DFT results

When S substituting for Al at the coincidence interface of Al-terminated θ-CuAl2(001) with N-terminated WC-type TaN(0001) (one solute atom per 1.08 nm², matched at 3:15 surface cells, rotated by 15°, TaN strained by 0.1% and -3.7%) is calculated with r²SCAN (remark: not checked against measurements; an idealized interface, with no sites tried inside the TaN; the solute relaxes over 1 Å off that site), the impurity segregation energy at the most favourable site with respect to a substitutional lattice site in bulk CuAl2 (negative = exothermic) is -1.23 eV.